First-principles data

DFT-PBEsol predicts that the Mn-Co-Pt-Ni compound MnCo2PtNi4 [P4/mmm] has a lattice constant a of 3.528 Å, a lattice constant c of 7.217 Å, a density of 11.14 g/cm³ and a mean distance to the nearest neighbour of 2.492 Å.

DFT-PBEsol gives copper niobium oxide (CuNbO3) [C2/m] (under uniaxial strain of +1% in the [001] direction) (remark: doubtful) an electron effective mass of 1.98 electron masses.

PET-MAD-S 1.6 (machine-learned potential) predicts that Hg2SnGeBi3P [P1] has a bulk modulus of 33 GPa.

MACE-MPA-0 (machine-learned potential) predicts that the Ti-Ta-Al compound Ti2TaAl [P4/mmm] (remark: without LO-TO splitting) has a highest zone-center phonon of 262 cm⁻¹.